DFT results

formula & system & method & remark & result \\
\hline
gallium arsenide & Er_Ga, neutral, 1e20 defects/cm³ & HSE06 (partly with r²SCAN force constants) + T-matrix and Boltzmann transport & the same calculation in r2SCAN missed its lab check; from a small supercell, whose images affect the defect strongly & mean phonon relaxation rate due to defect scattering at 0.5 THz 0.15 ns⁻¹; mean phonon relaxation rate due to defect scattering at 1 THz 5.8 ns⁻¹; mean phonon relaxation rate due to defect scattering at 1.5 THz 200 ns⁻¹; mean phonon relaxation rate due to defect scattering at 2 THz 97 ns⁻¹; mean phonon relaxation rate due to defect scattering at 3 THz 54 ns⁻¹; mean phonon relaxation rate due to defect scattering at 4 THz 6.6 ns⁻¹ \\
zinc oxide & Al_Zn, charge +1, no free-carrier scattering, 1e20 defects/cm³ & r²SCAN + T-matrix and Boltzmann transport & this method missed its lab check on dopants that give free carriers; the defect's scattering is probably a little low; the longest shear waves are probably too slow & mean phonon relaxation rate due to defect scattering at 0.5 THz 0.025 ns⁻¹; mean phonon relaxation rate due to defect scattering at 1 THz 0.32 ns⁻¹ \\